Relaxed structures from a DFT study of the etch step (*Ge)SiCl3 + Cl(g) → *Ge• + SiCl4(g) (Cl• breaking the last Si-Ge back bond, from the Si side; once the site has reacted with 2 Cl2) on Si0.5Ge0.5(100)-(2×1), with one Cl on each dimer atom

They can include metastable forms and reference structures, such as a clean host or a free molecule. Learned potentials proposed many of the starting structures, and made any amorphous part.

A slab (Cl10Ge28H16Si28), relaxed in r2SCAN+rVV10 with the first 32 atoms held:
82
Lattice="11.0667 0 0 0 11.0667 0 0 0 25" pbc="T T F"
H 3.596 0.844 6.008
H 9.13 0.837 6.005
H 4.705 1.918 6.013
H 10.255 1.961 6.027
H 0.814 3.578 6.035
H 6.37 3.603 6.013
H 1.926 4.693 6.019
H 7.489 4.716 6.039
H 9.122 6.337 6.039
H 3.593 6.367 6
H 4.722 7.495 6.027
H 10.248 7.492 6.04
H 0.82 9.111 6.042
H 6.348 9.117 6.04
H 1.931 10.231 6.012
H 7.464 10.232 6.009
Ge 2.767 0 6.954
Ge 8.3 0 6.954
Si 0 2.767 6.954
Ge 5.533 2.767 6.954
Ge 2.767 5.533 6.954
Si 8.3 5.533 6.954
Si 0 8.3 6.954
Si 5.533 8.3 6.954
Si 1.383 1.383 8.337
Ge 6.917 1.383 8.337
Si 4.15 4.15 8.337
Ge 9.683 4.15 8.337
Si 1.383 6.917 8.337
Si 6.917 6.917 8.337
Ge 4.15 9.683 8.337
Ge 9.683 9.683 8.337
Ge 0.019 0.016 9.742
Si 2.726 2.807 9.665
Si 0.053 5.52 9.697
Ge 5.533 5.537 9.741
Si 8.255 8.292 9.681
Si 5.545 11.045 9.705
Ge 8.313 2.773 9.759
Ge 2.758 8.276 9.756
Ge 4.112 1.379 10.976
Ge 9.66 6.894 10.993
Si 9.717 1.412 11.111
Si 1.386 4.15 11.117
Si 6.94 4.172 11.097
Ge 6.884 9.638 11.147
Si 1.399 9.687 11.096
Ge 4.159 6.92 11.263
Ge 5.481 2.806 12.371
Si 8.361 5.497 12.416
Ge 10.977 8.353 12.405
Si 2.819 11.024 12.384
Ge 8.286 0.085 12.479
Si 0.073 2.701 12.457
Ge 2.659 5.546 12.668
Si 5.586 8.269 12.698
Si 1.497 1.329 13.762
Ge 9.692 4.027 13.811
Si 9.754 9.868 13.793
Ge 6.759 1.377 13.863
Si 7.1 6.797 13.912
Si 4.098 9.712 13.909
Ge 4.217 4.16 13.979
Ge 1.118 6.999 14.017
Si 0.48 10.741 15.049
Si 4.978 0.444 15.14
Ge 3.296 2.196 15.106
Ge 7.754 3.188 15.098
Ge 2.165 8.918 15.139
Si 6.117 5.044 15.166
Ge 8.533 8.367 15.154
Si 10.839 5.447 15.322
Cl 1.301 4.751 16.469
Cl 6.971 9.002 16.476
Cl 10.203 8.346 16.647
Cl 9.276 5.52 16.705
Cl 11.044 0.486 16.859
Cl 8.134 2.452 17.096
Cl 5.637 5.51 17.102
Cl 5.283 0.283 17.155
Cl 2.91 2.356 17.235
Cl 2.709 8.504 17.192

A slab (Cl12Ge28H16Si28), relaxed in r2SCAN+rVV10 with the first 32 atoms held:
84
Lattice="11.0667 0 0 0 11.0667 0 0 0 27.5" pbc="T T F"
H 3.596 0.844 6.008
H 9.13 0.837 6.005
H 4.705 1.918 6.013
H 10.255 1.961 6.027
H 0.814 3.578 6.035
H 6.37 3.603 6.013
H 1.926 4.693 6.019
H 7.489 4.716 6.039
H 9.122 6.337 6.039
H 3.593 6.367 6
H 4.722 7.495 6.027
H 10.248 7.492 6.04
H 0.82 9.111 6.042
H 6.348 9.117 6.04
H 1.931 10.231 6.012
H 7.464 10.232 6.009
Ge 2.767 0 6.954
Ge 8.3 0 6.954
Si 0 2.767 6.954
Ge 5.533 2.767 6.954
Ge 2.767 5.533 6.954
Si 8.3 5.533 6.954
Si 0 8.3 6.954
Si 5.533 8.3 6.954
Si 1.383 1.383 8.337
Ge 6.917 1.383 8.337
Si 4.15 4.15 8.337
Ge 9.683 4.15 8.337
Si 1.383 6.917 8.337
Si 6.917 6.917 8.337
Ge 4.15 9.683 8.337
Ge 9.683 9.683 8.337
Si 2.693 2.81 9.665
Si 0.034 5.51 9.701
Ge 5.605 5.501 9.704
Ge 2.741 8.3 9.727
Si 8.258 8.287 9.687
Si 5.534 11.046 9.704
Ge 11.065 0.047 9.789
Ge 8.338 2.764 9.774
Ge 4.061 1.36 10.955
Ge 9.61 6.836 11.013
Si 1.321 4.118 11.135
Si 6.983 4.152 11.128
Ge 4.256 6.964 11.087
Si 1.361 9.655 11.115
Ge 6.919 9.676 11.139
Si 9.74 1.492 11.224
Ge 5.517 2.719 12.307
Si 2.714 0 12.393
Ge 2.849 5.501 12.36
Ge 10.963 8.237 12.423
Ge 8.33 0.079 12.527
Si 8.328 5.509 12.54
Si 5.549 8.32 12.61
Si 11.041 2.843 12.716
Ge 1.571 6.998 13.745
Ge 4.211 4.109 13.791
Si 4.115 9.796 13.805
Si 9.761 9.763 13.812
Si 1.4 1.325 13.883
Ge 6.762 1.363 13.885
Si 6.915 6.823 13.882
Ge 9.601 4.242 14.237
Ge 3.279 2.25 15.047
Si 4.929 0.463 15.12
Si 5.911 5.079 15.126
Ge 8.422 8.282 15.076
Ge 2.302 8.905 15.053
Si 0.501 10.572 15.093
Ge 7.535 3.231 15.176
Cl 1.502 5.328 15.267
Cl 10.267 7.473 16.019
Si 10.308 4.811 16.617
Cl 10.674 2.784 16.836
Cl 7.423 9.149 16.752
Cl 5.165 5.687 16.928
Cl 7.412 2.253 17.121
Cl 2.957 2.802 17.107
Cl 2.696 8.266 17.065
Cl 0.036 10.763 17.076
Cl 4.913 11.037 17.104
Cl 8.437 5.283 17.408
Cl 0.41 5.523 18.172

A slab (Cl13Ge28H16Si28, net moment 1 μB), relaxed in r2SCAN+rVV10 with the first 32 atoms held:
85
Lattice="11.0667 0 0 0 11.0667 0 0 0 27.5" pbc="T T F"
H 3.596 0.844 6.008
H 9.13 0.837 6.005
H 4.705 1.918 6.013
H 10.255 1.961 6.027
H 0.814 3.578 6.035
H 6.37 3.603 6.013
H 1.926 4.693 6.019
H 7.489 4.716 6.039
H 9.122 6.337 6.039
H 3.593 6.367 6
H 4.722 7.495 6.027
H 10.248 7.492 6.04
H 0.82 9.111 6.042
H 6.348 9.117 6.04
H 1.931 10.231 6.012
H 7.464 10.232 6.009
Ge 2.767 0 6.954
Ge 8.3 0 6.954
Si 0 2.767 6.954
Ge 5.533 2.767 6.954
Ge 2.767 5.533 6.954
Si 8.3 5.533 6.954
Si 0 8.3 6.954
Si 5.533 8.3 6.954
Si 1.383 1.383 8.337
Ge 6.917 1.383 8.337
Si 4.15 4.15 8.337
Ge 9.683 4.15 8.337
Si 1.383 6.917 8.337
Si 6.917 6.917 8.337
Ge 4.15 9.683 8.337
Ge 9.683 9.683 8.337
Si 2.692 2.811 9.664
Si 0.035 5.51 9.702
Ge 5.607 5.501 9.704
Ge 2.739 8.302 9.729
Si 8.258 8.286 9.686
Si 5.535 11.045 9.704
Ge 11.066 0.046 9.79
Ge 8.34 2.762 9.774
Ge 4.058 1.359 10.952
Ge 9.61 6.837 11.015
Si 1.321 4.118 11.135
Si 6.983 4.149 11.126
Ge 4.257 6.964 11.084
Si 1.357 9.654 11.122
Ge 6.922 9.676 11.138
Si 9.742 1.49 11.227
Ge 5.512 2.721 12.302
Si 2.716 -0.001 12.392
Ge 2.848 5.503 12.356
Ge 10.953 8.239 12.436
Ge 8.329 0.079 12.53
Si 8.336 5.5 12.538
Si 5.551 8.321 12.606
Si 11.043 2.841 12.718
Ge 1.572 6.998 13.743
Ge 4.209 4.111 13.787
Si 4.121 9.797 13.805
Si 9.761 9.776 13.833
Si 1.404 1.323 13.882
Ge 6.757 1.367 13.878
Si 6.914 6.813 13.868
Ge 9.603 4.235 14.246
Ge 3.279 2.253 15.047
Ge 2.311 8.901 15.049
Si 4.929 0.466 15.122
Si 5.913 5.076 15.125
Ge 8.436 8.257 15.07
Si 0.517 10.572 15.103
Ge 7.533 3.228 15.175
Cl 1.503 5.337 15.261
Cl 10.248 7.489 16.069
Si 10.296 4.765 16.642
Cl 7.263 8.969 16.74
Cl 10.662 2.742 16.837
Cl 5.167 5.679 16.926
Cl 7.414 2.233 17.104
Cl 2.95 2.805 17.104
Cl 2.711 8.261 17.058
Cl 0.066 10.749 17.082
Cl 4.923 11.048 17.105
Cl 8.438 5.257 17.436
Cl 0.425 5.481 18.165
Cl 8.205 10.217 19.003

A slab (Cl13Ge28H16Si28, net moment 1 μB), relaxed in r2SCAN+rVV10 with the first 32 atoms held:
85
Lattice="11.0667 0 0 0 11.0667 0 0 0 27.5" pbc="T T F"
H 3.596 0.844 6.008
H 9.13 0.837 6.005
H 4.705 1.918 6.013
H 10.255 1.961 6.027
H 0.814 3.578 6.035
H 6.37 3.603 6.013
H 1.926 4.693 6.019
H 7.489 4.716 6.039
H 9.122 6.337 6.039
H 3.593 6.367 6
H 4.722 7.495 6.027
H 10.248 7.492 6.04
H 0.82 9.111 6.042
H 6.348 9.117 6.04
H 1.931 10.231 6.012
H 7.464 10.232 6.009
Ge 2.767 0 6.954
Ge 8.3 0 6.954
Si 0 2.767 6.954
Ge 5.533 2.767 6.954
Ge 2.767 5.533 6.954
Si 8.3 5.533 6.954
Si 0 8.3 6.954
Si 5.533 8.3 6.954
Si 1.383 1.383 8.337
Ge 6.917 1.383 8.337
Si 4.15 4.15 8.337
Ge 9.683 4.15 8.337
Si 1.383 6.917 8.337
Si 6.917 6.917 8.337
Ge 4.15 9.683 8.337
Ge 9.683 9.683 8.337
Si 2.693 2.81 9.667
Si 0.033 5.509 9.7
Ge 5.607 5.499 9.705
Ge 2.742 8.301 9.725
Si 8.257 8.288 9.686
Si 5.533 11.047 9.704
Ge 11.064 0.047 9.789
Ge 8.338 2.766 9.776
Ge 4.061 1.358 10.96
Ge 9.61 6.837 11.011
Si 1.318 4.117 11.135
Si 6.985 4.152 11.135
Ge 4.258 6.965 11.082
Si 1.36 9.654 11.112
Ge 6.919 9.679 11.137
Si 9.738 1.492 11.225
Ge 5.521 2.716 12.316
Ge 2.85 5.502 12.351
Ge 10.966 8.234 12.418
Si 2.71 11.065 12.392
Ge 8.334 0.076 12.53
Si 8.324 5.519 12.544
Si 5.546 8.327 12.604
Si 11.041 2.838 12.718
Ge 1.57 6.992 13.738
Ge 4.201 4.106 13.789
Si 4.108 9.792 13.804
Si 9.768 9.756 13.809
Si 1.398 1.317 13.885
Ge 6.758 1.345 13.899
Si 6.914 6.844 13.88
Ge 9.599 4.246 14.238
Si 4.915 0.453 15.133
Ge 3.27 2.248 15.052
Si 5.89 5.107 15.112
Ge 8.421 8.296 15.084
Ge 2.297 8.894 15.053
Si 0.501 10.564 15.1
Ge 7.512 3.257 15.15
Cl 1.481 5.309 15.232
Cl 10.248 7.448 16.014
Si 10.252 4.763 16.652
Cl 7.445 9.197 16.75
Cl 10.566 2.734 16.858
Cl 5.15 5.695 16.918
Cl 7.21 2.309 17.125
Cl 2.906 2.796 17.104
Cl 2.683 8.245 17.061
Cl 0.025 10.746 17.073
Cl 4.879 11.008 17.109
Cl 8.403 5.273 17.442
Cl 0.408 5.474 18.149
Cl 8.462 1.079 19.179

A slab (Cl13Ge28H16Si28, net moment 1 μB), relaxed in r2SCAN+rVV10 with the first 32 atoms held:
85
Lattice="11.0667 0 0 0 11.0667 0 0 0 27.5" pbc="T T F"
H 3.596 0.844 6.008
H 9.13 0.837 6.005
H 4.705 1.918 6.013
H 10.255 1.961 6.027
H 0.814 3.578 6.035
H 6.37 3.603 6.013
H 1.926 4.693 6.019
H 7.489 4.716 6.039
H 9.122 6.337 6.039
H 3.593 6.367 6
H 4.722 7.495 6.027
H 10.248 7.492 6.04
H 0.82 9.111 6.042
H 6.348 9.117 6.04
H 1.931 10.231 6.012
H 7.464 10.232 6.009
Ge 2.767 0 6.954
Ge 8.3 0 6.954
Si 0 2.767 6.954
Ge 5.533 2.767 6.954
Ge 2.767 5.533 6.954
Si 8.3 5.533 6.954
Si 0 8.3 6.954
Si 5.533 8.3 6.954
Si 1.383 1.383 8.337
Ge 6.917 1.383 8.337
Si 4.15 4.15 8.337
Ge 9.683 4.15 8.337
Si 1.383 6.917 8.337
Si 6.917 6.917 8.337
Ge 4.15 9.683 8.337
Ge 9.683 9.683 8.337
Si 2.695 2.809 9.666
Si 0.035 5.509 9.7
Ge 5.604 5.501 9.704
Ge 2.741 8.301 9.728
Si 8.257 8.289 9.686
Si 5.534 11.046 9.706
Ge 11.065 0.045 9.789
Ge 8.338 2.763 9.773
Ge 4.06 1.358 10.962
Ge 9.611 6.84 11.009
Si 1.323 4.118 11.132
Si 6.983 4.151 11.125
Ge 4.256 6.964 11.087
Si 1.36 9.654 11.118
Ge 6.917 9.676 11.141
Si 9.74 1.489 11.223
Ge 5.518 2.724 12.313
Si 2.71 -0.001 12.398
Ge 2.847 5.503 12.36
Ge 10.961 8.236 12.425
Ge 8.333 0.075 12.53
Si 8.324 5.514 12.529
Si 5.547 8.32 12.612
Si 11.045 2.839 12.708
Ge 1.569 6.998 13.747
Ge 4.204 4.108 13.795
Si 4.109 9.792 13.809
Si 9.76 9.757 13.818
Si 1.394 1.321 13.89
Ge 6.756 1.35 13.892
Si 6.917 6.824 13.879
Ge 9.616 4.256 14.211
Si 4.916 0.46 15.127
Ge 3.27 2.252 15.053
Ge 7.546 3.255 15.139
Si 5.904 5.087 15.126
Ge 8.42 8.277 15.08
Ge 2.296 8.903 15.06
Si 0.494 10.569 15.106
Cl 1.495 5.333 15.267
Cl 10.249 7.466 16.041
Si 10.295 4.773 16.617
Cl 7.388 9.141 16.736
Cl 10.686 2.751 16.76
Cl 5.169 5.683 16.931
Cl 7.416 2.165 17.057
Cl 2.956 2.81 17.11
Cl 2.694 8.258 17.067
Cl 0.018 10.755 17.083
Cl 4.898 11.041 17.112
Cl 8.415 5.225 17.379
Cl 0.383 5.472 18.172
Cl 8.47 2.337 19.525

A slab (Cl13Ge28H16Si28, net moment 1 μB), relaxed in r2SCAN+rVV10 with the first 32 atoms held:
85
Lattice="11.0667 0 0 0 11.0667 0 0 0 27.5" pbc="T T F"
H 3.596 0.844 6.008
H 9.13 0.837 6.005
H 4.705 1.918 6.013
H 10.255 1.961 6.027
H 0.814 3.578 6.035
H 6.37 3.603 6.013
H 1.926 4.693 6.019
H 7.489 4.716 6.039
H 9.122 6.337 6.039
H 3.593 6.367 6
H 4.722 7.495 6.027
H 10.248 7.492 6.04
H 0.82 9.111 6.042
H 6.348 9.117 6.04
H 1.931 10.231 6.012
H 7.464 10.232 6.009
Ge 2.767 0 6.954
Ge 8.3 0 6.954
Si 0 2.767 6.954
Ge 5.533 2.767 6.954
Ge 2.767 5.533 6.954
Si 8.3 5.533 6.954
Si 0 8.3 6.954
Si 5.533 8.3 6.954
Si 1.383 1.383 8.337
Ge 6.917 1.383 8.337
Si 4.15 4.15 8.337
Ge 9.683 4.15 8.337
Si 1.383 6.917 8.337
Si 6.917 6.917 8.337
Ge 4.15 9.683 8.337
Ge 9.683 9.683 8.337
Si 2.695 2.81 9.666
Si 0.035 5.509 9.7
Ge 5.604 5.501 9.704
Ge 2.741 8.301 9.728
Si 8.257 8.289 9.685
Si 5.534 11.046 9.706
Ge 11.065 0.045 9.789
Ge 8.338 2.763 9.774
Ge 4.06 1.358 10.961
Ge 9.611 6.841 11.008
Si 1.323 4.118 11.133
Si 6.984 4.153 11.126
Ge 4.255 6.964 11.088
Si 1.361 9.655 11.118
Ge 6.918 9.675 11.14
Si 9.74 1.489 11.223
Ge 5.518 2.725 12.312
Si 2.71 0.001 12.399
Ge 2.847 5.502 12.362
Ge 10.962 8.236 12.424
Ge 8.335 0.074 12.529
Si 8.324 5.517 12.529
Si 5.548 8.321 12.612
Si 11.045 2.838 12.708
Ge 1.568 6.999 13.748
Ge 4.207 4.109 13.796
Si 4.11 9.793 13.809
Si 9.763 9.757 13.818
Si 1.395 1.322 13.892
Ge 6.757 1.349 13.889
Si 6.918 6.827 13.882
Ge 9.615 4.255 14.209
Si 4.918 0.46 15.127
Ge 3.273 2.252 15.053
Ge 7.548 3.253 15.137
Si 5.908 5.087 15.126
Ge 8.42 8.282 15.084
Ge 2.297 8.903 15.06
Si 0.495 10.57 15.107
Cl 1.494 5.332 15.269
Cl 10.245 7.458 16.043
Si 10.306 4.771 16.611
Cl 7.405 9.162 16.742
Cl 10.703 2.749 16.752
Cl 5.176 5.685 16.934
Cl 7.439 2.146 17.049
Cl 2.966 2.811 17.11
Cl 2.695 8.258 17.067
Cl 0.02 10.752 17.085
Cl 4.901 11.042 17.111
Cl 8.426 5.205 17.391
Cl 0.391 5.47 18.171
Cl 8.505 2.197 19.501

A slab (Cl9Ge28H16Si27), relaxed in r2SCAN+rVV10 with the first 32 atoms held:
80
Lattice="11.0667 0 0 0 11.0667 0 0 0 27.5" pbc="T T F"
H 3.596 0.844 6.008
H 9.13 0.837 6.005
H 4.705 1.918 6.013
H 10.255 1.961 6.027
H 0.814 3.578 6.035
H 6.37 3.603 6.013
H 1.926 4.693 6.019
H 7.489 4.716 6.039
H 9.122 6.337 6.039
H 3.593 6.367 6
H 4.722 7.495 6.027
H 10.248 7.492 6.04
H 0.82 9.111 6.042
H 6.348 9.117 6.04
H 1.931 10.231 6.012
H 7.464 10.232 6.009
Ge 2.767 0 6.954
Ge 8.3 0 6.954
Si 0 2.767 6.954
Ge 5.533 2.767 6.954
Ge 2.767 5.533 6.954
Si 8.3 5.533 6.954
Si 0 8.3 6.954
Si 5.533 8.3 6.954
Si 1.383 1.383 8.337
Ge 6.917 1.383 8.337
Si 4.15 4.15 8.337
Ge 9.683 4.15 8.337
Si 1.383 6.917 8.337
Si 6.917 6.917 8.337
Ge 4.15 9.683 8.337
Ge 9.683 9.683 8.337
Si 2.729 2.801 9.672
Si 0.047 5.515 9.693
Ge 5.558 5.527 9.709
Ge 2.743 8.291 9.727
Si 8.253 8.306 9.69
Si 5.542 11.052 9.719
Ge 0.004 0.025 9.752
Ge 8.323 2.751 9.769
Ge 4.113 1.384 11.011
Ge 9.663 6.898 10.988
Si 1.366 4.133 11.113
Si 6.954 4.167 11.079
Si 1.391 9.685 11.083
Si 9.681 1.375 11.173
Ge 4.198 6.962 11.156
Ge 6.9 9.674 11.177
Ge 5.561 2.772 12.384
Si 8.296 5.554 12.387
Ge 11.039 8.302 12.393
Si 2.763 11.043 12.39
Si 0.007 2.712 12.487
Ge 2.8 5.52 12.5
Ge 8.318 0.017 12.64
Si 5.518 8.331 12.651
Si 1.391 1.295 13.781
Ge 9.558 4.065 13.776
Si 6.944 6.828 13.836
Ge 1.468 7.043 13.838
Ge 4.232 4.145 13.889
Si 9.795 9.661 13.896
Si 4.1 9.814 13.912
Ge 6.795 1.415 14.008
Cl 0.204 5.368 14.902
Ge 3.152 2.305 15.025
Si 6.017 5.115 15.149
Si 0.472 10.643 15.109
Si 4.868 0.581 15.191
Ge 7.715 3.343 15.193
Ge 8.39 8.203 15.162
Ge 2.246 8.946 15.158
Cl 7.032 9.505 16.236
Cl 9.347 7.187 16.804
Cl 10.975 0.126 16.998
Cl 2.468 2.938 16.98
Cl 5.512 5.722 17.036
Cl 4.973 0.436 17.238
Cl 8.326 2.904 17.213
Cl 2.729 8.367 17.178

A slab (Cl9Ge28H16Si27, net moment 1 μB), relaxed in r2SCAN+rVV10 with the first 32 atoms held:
80
Lattice="11.0667 0 0 0 11.0667 0 0 0 27.5" pbc="T T F"
H 3.596 0.844 6.008
H 9.13 0.837 6.005
H 4.705 1.918 6.013
H 10.255 1.961 6.027
H 0.814 3.578 6.035
H 6.37 3.603 6.013
H 1.926 4.693 6.019
H 7.489 4.716 6.039
H 9.122 6.337 6.039
H 3.593 6.367 6
H 4.722 7.495 6.027
H 10.248 7.492 6.04
H 0.82 9.111 6.042
H 6.348 9.117 6.04
H 1.931 10.231 6.012
H 7.464 10.232 6.009
Ge 2.767 0 6.954
Ge 8.3 0 6.954
Si 0 2.767 6.954
Ge 5.533 2.767 6.954
Ge 2.767 5.533 6.954
Si 8.3 5.533 6.954
Si 0 8.3 6.954
Si 5.533 8.3 6.954
Si 1.383 1.383 8.337
Ge 6.917 1.383 8.337
Si 4.15 4.15 8.337
Ge 9.683 4.15 8.337
Si 1.383 6.917 8.337
Si 6.917 6.917 8.337
Ge 4.15 9.683 8.337
Ge 9.683 9.683 8.337
Si 2.728 2.803 9.67
Si 0.049 5.514 9.693
Ge 5.558 5.525 9.702
Ge 2.735 8.296 9.727
Si 8.254 8.312 9.685
Si 5.543 11.054 9.715
Ge 0.007 0.017 9.779
Ge 8.327 2.747 9.775
Ge 4.11 1.38 11.004
Ge 9.644 6.885 10.974
Si 1.371 4.133 11.113
Si 6.938 4.156 11.074
Ge 4.204 6.968 11.133
Si 1.381 9.651 11.128
Si 9.704 1.402 11.2
Ge 6.91 9.688 11.169
Ge 5.553 2.76 12.394
Si 8.287 5.546 12.379
Si 2.759 11.053 12.4
Si 0.008 2.773 12.535
Ge 2.822 5.518 12.479
Ge 11.006 8.228 12.45
Ge 8.331 0.029 12.638
Si 5.51 8.348 12.62
Si 1.394 1.316 13.796
Ge 9.65 4.228 13.833
Si 6.913 6.841 13.788
Ge 4.229 4.143 13.899
Ge 1.511 6.985 13.887
Si 9.786 9.657 13.903
Si 4.132 9.841 13.904
Ge 6.835 1.441 14.013
Ge 3.179 2.29 15.053
Si 6.031 5.12 15.132
Ge 8.368 8.176 15.126
Ge 2.29 8.941 15.138
Si 0.487 10.632 15.103
Si 4.926 0.587 15.2
Ge 7.786 3.387 15.164
Cl 0.989 5.481 15.408
Cl 7.09 9.415 16.35
Cl 9.37 6.935 16.574
Cl 11.008 0.065 17.01
Cl 2.535 2.816 17.049
Cl 5.531 5.716 17.022
Cl 5.035 0.408 17.242
Cl 8.312 2.926 17.207
Cl 2.755 8.401 17.169
